Computed values

At the rVV10 level, GeTe2 in I4/mmm (on the lattice of SnTe2) shows a mean density of states in a window of roughly ±0.2 eV centred on EF of 0.516 states/eV per atom.

According to HSE06, Zr3Nb3SiAs2 in P-62m has a mean density of states in a window of roughly ±0.2 eV centred on EF of 1.014 states/eV per atom.

According to LDA, BaPtCd3 in I4mm (keeping the BaPtIn3 lattice) has a mean density of states in a window of roughly ±0.2 eV centred on EF of 0.512 states/eV per atom.

According to mBEEF, Ag2CuSbTe4 in I-42m (uniaxial strain ∥ [100]: +2%) has a mean density of states in a window of roughly ±0.2 eV centred on EF of 0.378 states/eV per atom.

According to PBEsol, W2VSi6 in C222 has a mean density of states in a window of roughly ±0.2 eV centred on EF of 0.279 states/eV per atom, a VRH shear modulus G of 166.8 GPa, a Young's modulus E in the Hill approximation of 399.3 GPa, a Poisson's ratio (Hill) of 0.197, an aggregate compressional wave velocity VP of 7.291 km s⁻¹ and a transverse wave speed cT in a polycrystalline solid of 4.481 km s⁻¹.

At the HSE06 level, SrNb2Cu2 in I4/mmm shows a mean density of states in a window of roughly ±0.2 eV centred on EF of 0.843 states/eV per atom.

At the HSE06 level, TaZr2 in Cmmm (keeping the TaNb2 lattice) shows a mean density of states in a window of roughly ±0.2 eV centred on EF of 1.268 states/eV per atom.

At the HSEsol level, LaAu2Pb2 in I4/mmm shows a mean density of states in a window of roughly ±0.2 eV centred on EF of 0.233 states/eV per atom.

According to PBEsol, Sc4AlC2Sb in P-6m2 has a mean density of states in a window of roughly ±0.2 eV centred on EF of 0.498 states/eV per atom, a VRH shear modulus G of 60.56 GPa, a Young's modulus E in the Hill approximation of 150.8 GPa, a c11 of 188.7 GPa, a c12 of 68.52 GPa and a c13 of 46.24 GPa.

At the HISS level, BaCuGa in P-6m2 (keeping the BaPdGa lattice) shows a mean density of states in a window of roughly ±0.2 eV centred on EF of 0.777 states/eV per atom and an average Fermi velocity of 4.453 10⁵ m/s.

According to r2SCAN+SOC, SrPdAuSi2 in I-4m2 has a mean density of states in a window of roughly ±0.2 eV centred on EF of 0.416 states/eV per atom.

According to PBEsol, Cu2CdGeSeTe3 in Cm has a mean density of states in a window of roughly ±0.2 eV centred on EF of 0.057 states/eV per atom, a VRH shear modulus G of 21.96 GPa, a Young's modulus E in the Hill approximation of 58.30 GPa, a Poisson's ratio (Hill) of 0.328, an aggregate compressional wave velocity VP of 3.761 km s⁻¹ and a transverse wave speed cT in a polycrystalline solid of 1.904 km s⁻¹.

At the optB86b-vdW level, LaYAuGe in Amm2 shows a mean density of states in a window of roughly ±0.2 eV centred on EF of 0.692 states/eV per atom and an average Fermi velocity of 2.779 10⁵ m/s.

At the HSE06 level, CrB-type NbB (under biaxial strain of +1.6% in the (001) plane, other dimensions fixed) shows a mean density of states in a window of roughly ±0.2 eV centred on EF of 0.216 states/eV per atom, an average Fermi velocity of 6.336 10⁵ m/s, an E_strain of 12.09 meV/atom and a mean biaxial stress (tension positive) of 10.24 GPa.

According to LDA, Ca3AlN in Pm-3m has a mean density of states in a window of roughly ±0.2 eV centred on EF of 0.758 states/eV per atom, a VRH shear modulus G of 38.96 GPa, a Young's modulus E in the Hill approximation of 94.73 GPa, a c11 of 101.9 GPa, a c12 of 32.39 GPa and a c44 of 42.04 GPa.

According to r2SCAN-L, TiPdSi in P6_3mc has a mean density of states in a window of roughly ±0.2 eV centred on EF of 0.385 states/eV per atom.

According to PBEsol, Ta2VCo2Mo in C2/m has a mean density of states in a window of roughly ±0.2 eV centred on EF of 1.285 states/eV per atom, a VRH shear modulus G of 93.68 GPa, a Young's modulus E in the Hill approximation of 249.7 GPa, a Poisson's ratio (Hill) of 0.333, an aggregate compressional wave velocity VP of 5.470 km s⁻¹ and a transverse wave speed cT in a polycrystalline solid of 2.738 km s⁻¹.

At the r2SCAN+rVV10 level, NbRuSi in P-6m2 (ε_biax = +1% in the (10-10) plane) shows a mean density of states in a window of roughly ±0.2 eV centred on EF of 0.502 states/eV per atom, an average Fermi velocity of 5.548 10⁵ m/s, an E_strain of 3.550 meV/atom and a mean biaxial stress (tension positive) of 3.736 GPa.

According to HSE06, Hf2Sn in I4/mmm (keeping the Ti2Sn lattice) has a mean density of states in a window of roughly ±0.2 eV centred on EF of 0.295 states/eV per atom and an average Fermi velocity of 4.153 10⁵ m/s.

According to HSE06, GaAl4N2As3 in R3m (ε_biax = -0.75% in the (0001) plane) has a mean density of states in a window of roughly ±0.2 eV centred on EF of 0.030 states/eV per atom, an E_strain of 1.230 meV/atom and a mean biaxial stress (tension positive) of -1.520 GPa.

According to rSCAN, MnPd2Ga in Fm-3m has a mean density of states in a window of roughly ±0.2 eV centred on EF of 0.430 states/eV per atom, an average Fermi velocity of 7.645 10⁵ m/s, a spin polarisation in the vicinity of the Fermi level of -18.17 % and a largest atomic spin magnetic moment of 4.091 μB.

At the AM05 level, Ir2NiAgAl4 in Cmmm shows a mean density of states in a window of roughly ±0.2 eV centred on EF of 0.309 states/eV per atom.

At the MS2 level, Ti2MoCu6 in P6/mmm shows a mean density of states in a window of roughly ±0.2 eV centred on EF of 0.407 states/eV per atom.

According to r²SCAN, LaHgS2 in Pmma has a mean density of states in a window of roughly ±0.2 eV centred on EF of 0.573 states/eV per atom.